Computed values

According to r2SCAN+rVV10, CuZrI6 (C2) has a mean electron mass of 8.50 electron masses.

At the r2SCAN+U level, LiCdMnCl6 (P42nm) shows an energy of formation of -1.43 eV per atom.

At the DFT-r2SCAN level, Y3Cu8In (R3m) shows an electrons per atom (filled shells, Y 4d) of 2.4, a band centre from the Fermi level (filled shells, Y 4d) of -2.47 eV, an electrons per atom (filled shells, Cu 3d) of 9.7, a band centre from the Fermi level (filled shells, Cu 3d) of -3.20 eV, an electrons per atom (filled shells, In 5s) of 1.2 and a band centre from the Fermi level (filled shells, In 5s) of -6.06 eV.

According to r2SCAN+rVV10, Au2InGeTe4 (I-4) has an electrons per atom (filled shells, Au 5d) of 9.7, a band centre from the Fermi level (filled shells, Au 5d) of -4.43 eV, an electrons per atom (filled shells, In 5s) of 1.2, a band centre from the Fermi level (filled shells, In 5s) of -6.75 eV, an electrons per atom (filled shells, In 5p) of 1.7 and an electrons per atom (filled shells, Ge 4s) of 1.7.

At the DFT-r2SCAN level, Rh4SnSb3 (Pm) shows an energy of formation of -0.55 eV per atom.

According to DFT-r2SCAN, ScPdGa5 (P4/mmm) has an interband ε2 (3 eV) of 14 and an interband ε2 (5 eV) of 8.6.

According to r2SCAN+U, LiNpF6 (C2/m) has a sizes of spin moments (with spin-orbit coupling, Np) of 1.66 μB and a net spin moment (with spin-orbit coupling) of 1.89 μB per formula unit.

At the DFT-r2SCAN level, Rb5IrO6 (C2/m) shows a Curie temperature of 78 K, a mean field temperature of 105 K, a Curie Weiss temperature of 105 K and a magnon bandwidth of 53 meV.

According to DFT-r2SCAN, Pd15Cu4Au (P4/mmm) has an electrons per atom (filled shells, Pd 4d) of 9.3, a band centre from the Fermi level (filled shells, Pd 4d) of -2.59 eV, an electrons per atom (filled shells, Cu 3d) of 9.8, a band centre from the Fermi level (filled shells, Cu 3d) of -2.02 eV, an electrons per atom (filled shells, Au 5d) of 9.7 and a band centre from the Fermi level (filled shells, Au 5d) of -4.11 eV.

According to DFT-r2SCAN, CaRhIn4 (Cmcm) has an energy of formation of -0.50 eV per atom.

At the DFT-HSE06 level, K2MnBr4Cl2 (C2/m) shows a computed band gap of 1.21 eV.

At the r2SCAN+U level, LaAc3Cr4O12 (Pm) shows a sizes of spin moments (with spin-orbit coupling, Cr) of 2.36 μB.

At the DFT-r2SCAN level, La2Au7Al12 (P-3) shows a mean Bader charge (La) of 1.56 e, a mean Bader charge (Au) of -3.27 e and a mean Bader charge (Al) of 1.65 e.

At the DFT-r2SCAN level, Ni3PtGa4 (R3) shows an electrons per atom (filled shells, Ga 4p) of 2.3 and a band centre from the Fermi level (filled shells, Ga 4p) of -4.33 eV.

At the DFT-r2SCAN level, LaAuGa5 (P4/mmm) shows a mean Bader basin volume (La) of 21.0 Å³, a mean Bader basin volume (Au) of 24.1 Å³ and a mean Bader basin volume (Ga) of 19.8 Å³.

According to DFT-r2SCAN, CuNbS2 (P63/mmc) has an electron mass (in the ab plane) of 0.40 m_e and an electron mass (along c) of 0.26 m_e.